optPBE-vdW gives RbNaHgF6 (space group P312) (remark: doubtful: a missing or small moment may come from starting with too little spin, or none) a formation energy from the elements of -1.9 eV per atom.